Simulation summary

Compound & Symmetry & System & Theory & Result \\
\hline
AuTi₇ & P4/mmm & - & HSE12s & density of states within about 0.2 eV of the Fermi energy 0.852 states/eV per atom \\
Ir₂TaTi₅ & P-4m2 & - & WC & density of states within about 0.2 eV of the Fermi energy 1.225 states/eV per atom \\
Y4As3Sb & Cmmm & on the lattice of Sc4As3Sb & r²SCAN & density of states within about 0.2 eV of the Fermi energy 0.104 states/eV per atom \\
La3AlC & Pm-3m & on the lattice of La3AlO & HSE & density of states within about 0.2 eV of the Fermi energy 0.485 states/eV per atom \\
Sc₃GeSe₂ & Immm & +3% uniaxial strain along [100], other dimensions held & GGA-PBEsol & density of states within about 0.2 eV of the Fermi energy 0.342 states/eV per atom; strain-induced change in total energy 8.116 meV atom⁻¹; tension-positive uniaxial stress 4.174 GPa \\
IrZr₅ & Cmmm & - & r2SCAN+SOC & density of states within about 0.2 eV of the Fermi energy 1.364 states/eV per atom \\
MgSi₂ & R-3m & - & GGA-PBEsol & density of states within about 0.2 eV of the Fermi energy 0.269 states/eV per atom; avg. Fermi velocity vF 8.054 10⁵ m/s; free-carrier plasma energy averaged over all directions 5.200 eV; Drude ħω_p (ab-plane component) 4.346 eV; intraband plasma energy for polarisation parallel to the c axis 6.584 eV; orientation-averaged ρλ product 15.88 10⁻¹⁶ Ω m² \\
CoMn₂Ge & F-43m & -1% biaxial strain in the (001) plane & LDA & density of states within about 0.2 eV of the Fermi energy 0.867 states/eV per atom; avg. Fermi velocity vF 1.272 10⁵ m/s; spin polarization around the Fermi energy 86.53 %; largest local spin magnetic moment μ_spin 2.387 μ_B; strain-induced change in total energy 1.065 meV atom⁻¹; average in-plane stress (tensile positive) -1.672 GPa \\
GeSi₆C & R3m & - & BEEF-vdW & density of states within about 0.2 eV of the Fermi energy 0.042 states/eV per atom \\
GaAlAs2 & R-3m & - & SOGGA & density of states within about 0.2 eV of the Fermi energy 0.479 states/eV per atom; avg. Fermi velocity vF 7.609 10⁵ m/s; free-carrier plasma energy averaged over all directions 7.104 eV; Drude ħω_p (ab-plane component) 6.876 eV; intraband plasma energy for polarisation parallel to the c axis 7.538 eV; orientation-averaged ρλ product 9.008 10⁻¹⁶ Ω m² \\
TiBC & P6₃/mmc & - & TASK & density of states within about 0.2 eV of the Fermi energy 0.463 states/eV per atom \\
ZrTe2S & P21/m & - & LDA & density of states within about 0.2 eV of the Fermi energy 0.206 states/eV per atom \\
SnZnHfSc & P4mm & - & WC & density of states within about 0.2 eV of the Fermi energy 1.041 states/eV per atom; avg. Fermi velocity vF 2.494 10⁵ m/s \\
MnAuGa & P63/mmc & - & vdW-DF & density of states within about 0.2 eV of the Fermi energy 0.560 states/eV per atom; spin polarization around the Fermi energy -46.46 %; largest local spin magnetic moment μ_spin 3.628 μ_B \\
V₄GeSiN₂ & P-6m2 & - & N12 & density of states within about 0.2 eV of the Fermi energy 0.859 states/eV per atom \\
Ni₂ScP₂ & P-3m1 & - & WC & density of states within about 0.2 eV of the Fermi energy 0.804 states/eV per atom \\
MgPSe & Pmn2₁ & - & HSE & density of states within about 0.2 eV of the Fermi energy 0.244 states/eV per atom \\
ZrCuAg2 & I-4m2 & - & WC & density of states within about 0.2 eV of the Fermi energy 0.791 states/eV per atom; avg. Fermi velocity vF 3.957 10⁵ m/s \\
In₄N₂PSb & Cm & - & N12 & density of states within about 0.2 eV of the Fermi energy 0.181 states/eV per atom \\
NbTaSc₆O₂ & Fm-3m & - & GGA-PBEsol & density of states within about 0.2 eV of the Fermi energy 1.196 states/eV per atom \\
GaIrMg & I4mm & - & r²SCAN & density of states within about 0.2 eV of the Fermi energy 0.355 states/eV per atom; avg. Fermi velocity vF 3.365 10⁵ m/s \\
NbTiP₂ & P-3m1 & - & SOGGA & density of states within about 0.2 eV of the Fermi energy 0.678 states/eV per atom; avg. Fermi velocity vF 3.232 10⁵ m/s \\
AlPtAuMg & F-43m & - & rVV10 & density of states within about 0.2 eV of the Fermi energy 0.294 states/eV per atom; avg. Fermi velocity vF 11.38 10⁵ m/s \\
AlBaSr₂ & P4mm & - & r2SCAN+SOC & density of states within about 0.2 eV of the Fermi energy 0.777 states/eV per atom; avg. Fermi velocity vF 3.144 10⁵ m/s \\